DFT results

Crystal	Space group	System	Method	Result
CSi5	P-6m2	-0.5% biaxial strain in the (0001) plane	r2SCAN	DOS near E_F (about ±0.4 eV) 0.109 states/eV per atom; strain-induced change in total energy 0.671 meV atom⁻¹; direction-averaged in-plane stress σ_ip (positive for tension) -1.192 GPa
NbTi2MoS8	P-6m2	-0.8% uniaxial strain along [11-20]	optB88-vdW	DOS near E_F (about ±0.4 eV) 0.378 states/eV per atom
ReVS4	No. 164	-	PBE+D3(BJ)	DOS near E_F (about ±0.4 eV) 0.676 states/eV per atom; spin polarization near E_F -6.24 %; max. atomic spin moment m_s 0.547 μ_B
MgNi2P	No. 62	uniaxial [001] strain of +1%, laterally clamped	r2SCAN	DOS near E_F (about ±0.4 eV) 0.364 states/eV per atom
PdNiSi2	No. 11	+0.75% (001) biaxial strain	PBEsol	DOS near E_F (about ±0.4 eV) 0.286 states/eV per atom; strain-induced change in total energy 1.466 meV atom⁻¹; direction-averaged in-plane stress σ_ip (positive for tension) 2.413 GPa
Cd4CuGaO6	No. 10	1.5 GPa	PBEsol	DOS near E_F (about ±0.4 eV) 0.153 states/eV per atom
NbWSi4	No. 11	+2.4% (001) biaxial strain	PBEsol	DOS near E_F (about ±0.4 eV) 0.271 states/eV per atom; strain-induced change in total energy 24.60 meV atom⁻¹; direction-averaged in-plane stress σ_ip (positive for tension) 11.41 GPa
K3BiNb2O9	No. 99	under biaxial strain of +3.6% in the (001) plane, other dimensions fixed	PBE	DOS near E_F (about ±0.4 eV) 0.212 states/eV per atom; direction-averaged in-plane stress σ_ip (positive for tension) 10.02 GPa